Simulation summary

1. copper (111) (clean starting surface, added nitrogen coverage 1.5 nm⁻²), recoil ejection of N from the surface, T = 0 K, cell area A = 0.66 nm², E_recoil = 3.786 eV, outward and ⊥ surface, outermost N bound to 3 substrate Cu atoms, single trajectory: r²SCAN molecular dynamics kinetic energy of N along the surface normal at t = 7.93 fs 2.48 eV, kinetic energy of N along the surface normal at t = 18.96 fs 1.08 eV, kinetic energy of N along the surface normal at t = 34.93 fs 0.51 eV, kinetic energy of N along the surface normal at t = 54.58 fs 0.30 eV, kinetic energy of N along the surface normal at t = 82.65 fs 0.20 eV
2. solution-phase reaction H3PO4 + Ge(OH)3(NHGeF3) → P(O)(OH)2(OGeF3) + Ge(OH)3(NH2) (solvent: water), purely implicit solvation in pure water, undissociated molecules at 1 M: DLPNO-CCSD(T)/CBS//B3LYP-D4 plus ωB97M-V/SMD solvation (remark: checked against only a few measurements) ΔG of reaction (25 °C) 21.1 kJ/mol
3. antimony(III) telluride (Sb2Te3), recoiling Te atom, tetradymite, 140-atom cell, T = 0 K, lattice relaxed with r2SCAN+rVV10, knock-on atom with 3 Sb neighbours, direction about 3° from pointing straight away from one of them, 86° from pointing straight at a bonded neighbour, 122° to the c axis, 1.2 Å miss distance from the Te atom 3.7 Å ahead, one MD trajectory, recoil energy 11.9 eV: r2SCAN (remark: not checked against measurements) stored energy of the relaxed damage 3.27 eV
4. extra iridium atom in amorphous hydrogenated silicon carbide (a-SiC:H) with H content of 42%, charge state +1, EF at midgap, averaged over the lowest-energy site of each cell: DD-PBE0 on r²SCAN geometries (remark: not checked against measurements; the glass is a bond-switching model) solution energy relative to a free Ir atom -4.86 eV
5. anatase TiO2 (space group I41/amd), Cu on Ti's site, net spin 2 μB at charge -1 and 1 μB at charge -2: HISS + one-dimensional multiphonon theory with HSE06 coupling (remark: a lower electronic state was found; from an extrapolated curve; other routes probably dominate; such values missed their lab check badly, and real capture can be far faster) direct multiphonon electron capture cross-section at room temperature, charge state -1 4.4e-21 cm²
6. diamond cubic silicon (space group Fd-3m, #227), substitutional Se atom complexed with Ni at an interstitial site, net magnetization 1 μB (q = +1), 0 μB (q = 0): HSE06 + one-dimensional multiphonon theory (remark: other routes probably dominate; such values missed their lab check badly, and real capture can be far faster) direct multiphonon electron capture cross-section at room temperature, charge state +1 2e-22 cm², direct multiphonon electron capture cross-section at 150 K, charge state +1 1.1e-23 cm², direct multiphonon electron capture cross-section at 450 K, charge state +1 1.5e-21 cm², direct multiphonon rate coefficient for electron capture at room temperature into the defect with initial charge q = +1 4.1e-15 cm³/s, Ea of the electron capture cross section around 300 K, defect initially in charge state +1 0.13 eV
7. CH3CH(CH3)OH* dissociation to CH3C(CH3)OH* + H* on CH2CHCHCH2/Ru(0001) with 2.0 CH2CHCHCH2 species/nm², surface cell area 1.02 nm²: rev-vdW-DF2 breaking C-H bond distance at the TS 1.53 Å, magnitude of the imaginary vibrational wavenumber at the saddle point, slab kept rigid 938 cm-1, Bader charge on the adsorbate in the transition state (net) -0.20 e, ΔZPE‡ (forward) -0.18 eV
8. Ir(CH2CHCH2)3* dissociation to Ir(CH2CHCH2)2(CH2CHCH)* + H* on CO/Ir(111) with 5.6 CO species/nm², surface cell area 1.61 nm²: r²SCAN+rVV10//rev-vdW-DF2 (remark: the same calculation in rev-vdW-DF2 missed its lab check on clean surfaces' barriers; the barrier may be too high, as the path starts above the reactants' lowest state) activation energy (Ea) relative to the adsorbed reactant state 0.70 eV
9. diamond-cubic germanium (space group Fd-3m, #227), C at an interstitial site, at the measured lattice, charge +1, spin 1/2, about C2v symmetry, nucleus: Ge with 4 Ge at 2.43 to 2.45 Å, 5.54 Å from the atom with the most spin, mean of 4 alike: r²SCAN on HSE06 geometries (remark: the isotropic part lacks core polarization) ⁷³Ge isotropic HF parameter a -3.66 MHz, ⁷³Ge anisotropic hf coupling A_aniso (A∥ = A_iso + 2A_aniso) -0.63 MHz
10. amorphous In-Ga oxide (In:Ga = 1:5), O atom (bonded to 3 Ga; 3.89 Å from the defect) at interstitial H (charge -1; as H on metal; nearest metals Ga at 1.6 Å, Ga at 2.9 Å, In at 3.4 Å, In at 3.4 Å and Ga at 3.5 Å): r2SCAN (remark: not checked against measurements; a learned potential made the glass; usually not the lowest form at this charge; without the cell's charged background, about 0.2 eV higher per unit of positive charge; with the core hole its sign may differ) initial-state contribution to the O 1s binding energy shift from the average over O atoms in the defect-free film 0.36 eV, O 1s binding energy shift in the initial-state approximation, relative to the same atom without the defect 0.06 eV
11. diamond(100)-(2×1), with one H on each dimer atom, after replacing 4.0 H per nm² by F, reaction H(surface) + HF(g) → F(surface) + H2(g), 1.01 nm² surface cell: RPBE//r²SCAN+rVV10 (remark: r2SCAN+rVV10 missed its lab check on metals) mean differential reaction energy over the range from zero to this coverage 0.85 eV, avg. reaction energy, initial coverage 1.0 nm⁻², final coverage as stated 0.85 eV
12. (000-1)-oriented 4H-SiC with its surface capped by H atoms, reaction NH2(g) + H* → NH3(g) (abstraction by a radical) at a surface C atom, 0.98 nm² supercell: HSE06-D3(BJ)//r²SCAN+rVV10 (remark: its k-points omit Γ, so the gap may be too wide) theoretical initial band gap Eg of the thin slab with its surface states 3.81 eV, pre-reaction HOMO level of the slab relative to E_vac -4.56 eV, pre-reaction slab LUMO (vs. vacuum) -0.75 eV, theoretical energy gap of the thin slab including surface states at the reaction's saddle point 1.64 eV, theoretical thin-slab band gap including surface states after the reaction and removal of any gaseous product 1.94 eV, position of the slab's highest filled level on the vacuum scale following the reaction and release of any volatile product -4.64 eV
13. the aqueous equilibrium [Zr(OH)4(H2O)2] + C4H6O4 ⇌ [Zr(C4H4O4)(OH)2(H2O)2] + 2 H2O, ligand, in any protonation state: succinate: PBE0-D3(BJ)/SMD//B3LYP-D4 with no outer waters (remark: not checked against measurements, and ωB97M-V/SMD's mean absolute error on binding constants is 9.3 log units) log K at 25 °C 7.2
14. cubic TaN(100) + 7.8 F/nm² (adsorbed on the bare surface), reaction HF(g) → F(surface) + 1/2 H2(g), 0.77 nm² surface cell: RPBE//r²SCAN+rVV10 (remark: not checked against measurements; r2SCAN+rVV10's magnetism here may be an artefact; the starting surface has a lower form) mean differential reaction energy over the range from zero to this coverage -1.46 eV
15. SiHCl3 adsorbed on GaN(0001), with OH on three in four of the top Ga atoms and H2O on the rest, coverage 0.95 per nm², intact: r²SCAN+rVV10 (remark: the slab has an unscreened polarization field; the surface is metastable, as it has a lower form; at best metastable, as a reacted form is lower in r2SCAN+rVV10) distortion energy of the surface on adsorption 0.01 eV, E(adsorbate in adsorbed geometry) − E(relaxed free adsorbate) 0.01 eV, interaction energy of the deformed adsorbate and surface -0.42 eV, Ec^nl contribution to E_ads -0.25 eV, zero-point vibrational energy difference upon adsorption 0.01 eV, harmonic wavenumber of the highest-frequency adsorbate mode 2330 cm-1
16. pristine (001) facet of C54-type TiSi2, S atom (bonded to C, and to Si and Ti of the surface) of intact adsorbed COS, coverage = 0.64/nm2: PBEsol ΔSCF on r²SCAN+rVV10 geometries (remark: not checked against measurements; the thin slab distorts; the surface is metastable, as it has a lower form; partly dissociated, with a bond stretched by over 18%) S 2p3/2 binding energy shift relative to S bonded to C in gas-phase COS (work function of the adsorbate-free surface added) -4.53 eV
17. monoclinic hafnia, N dopant on an O site complexed with a missing O atom, at O sites with 3 Hf neighbors (average 2.08 Å) and 3 Hf neighbors (average 2.08 Å), spin moment 0 μB in the +3 charge state and 1 μB in the +2 charge state, with the +3 charge state in a metastable structure: r2SCAN (remark: one charge is never the lowest (negative U); one vibration describes it poorly; such values missed their lab check) ħω_eff, charge state q = +3, along the +3/+2 configuration coordinate 54 meV, Huang-Rhys parameter for charge state +2, from the relaxed geometry of charge state +3 99, ħω_eff, charge state q = +2, along the +3/+2 configuration coordinate 35 meV
18. rocksalt MgO/ZnO (110) superlattice, 3 and 1 cation planes in turn, stress-free, space group Pmmm, pseudocubic axes a ≤ b: PBEsol (remark: not checked against measurements) a-axis length 4.226 Å, b 4.226 Å, c 4.223 Å, volume per formula unit 18.86 Å^3, largest deviation of α, β or γ from 90° 0.1 degrees
19. platinum silicide (PtSi) (space group Pnma, #62), MnP-type cell with c > a > b, [100] shear loading on (010), otherwise stress-free: r2SCAN (remark: this method missed its lab check; in r2SCAN the structure is unstable, or nearly so, even before it's strained; another distortion may set in much earlier; the structure may change to another form before the highest stress; earlier instabilities weren't tested; the crystal gives way abruptly) ideal shear strength (ISS) taken as the first peak in true stress 7.83 GPa
20. aqueous oxidation of the Si-H bond of Si(OSiH3)3-H (a cluster model of silicon's native oxide) by Cl2, +3 explicit H2O, 1 M etchant, 1-step oxidation: r²SCAN-D4/SMD//B3LYP-D4 (remark: this method missed its lab check; the change with temperature is unreliable) log₁₀(k_TST/s⁻¹) per bond (80 °C, [etchant] = 1 M) 1.1
21. alpha-aluminum oxide, Ag at an interstitial site, charge +2, spin 1/2, about Ci symmetry, nucleus: O with 4 Al at 1.84 to 1.98 Å, 4.63 Å from the atom with the most spin, mean of 2 alike: r²SCAN on HSE06 geometries (remark: in a test radical the isotropic part was over 25% off the all-electron value) a_iso(¹⁷O) -2.58 MHz, ¹⁷O dipolar hyperfine coupling T (A∥ = a_iso + 2T) -1.34 MHz
22. indium phosphide (InP) (space group F-43m, #216), In on P's site at the In core of the 90° Shockley partial, Burgers vector 1/6⟨112⟩, line along ⟨110⟩, glide plane (111), core structure: glide set, with the double-period reconstruction, one defect per 16.7 Å of line: r2SCAN shortest interatomic distance to In at the core in charge state 0 2.71 Å, Löwdin atomic charge of In at the dislocation core (defect charge state 0) -0.30 e, distance of the lowest-energy site from the dislocation core centre, charge state 0 0.3 Å, excess Voronoi cell volume in the defect-free core at its preferred segregation site (charge state 0) 0.9 %
23. H_i near the SiO2/Si0.75Ge0.25(110) interface, Si0.75Ge0.25 strained to Si, d = 0.4 Å from interface 1 into a-SiO2, bonding: 1 Si (q = +1), 1 Si (q = -1): HSE06 (remark: one site in one model; one charge is only metastable; this method missed its lab check; includes rebonding) ε_vert(0→+1) − E_VBM(Si0.75Ge0.25) -0.17 eV, Franck-Condon relaxation energy in charge state +1 after the vertical transition from 0 1.22 eV, mass-weighted displacement ΔQ between charge states +1 and 0 10.4 amu^½ Å
24. zincblende gallium arsenide (space group F-43m, #216), Mg dopant on a Ga site complexed with a missing As atom, charge +1, spin 1/2, about C3v symmetry, nucleus: Ga with 4 As at 2.46 to 2.48 Å, 3.82 Å from the atom with the most spin, mean of 6 alike: PBEsol on HSE06 geometries (remark: this charge is never the stable one; not fully relaxed) atomic spin population (Voronoi partitioning) 0.008 electrons